DFT results

crystal & symmetry & method & remark & excess enthalpy over a mechanical mixture of R-3m Ge5SiN8 and R-3m Hf5SiN8 [meV/atom] \\
\hline
Hf4GeSiN8 & C2/m & SevenNet-l3i5 (machine-learned potential) & doubtful: the cell and its end members may not have kept one structure & 65.00 \\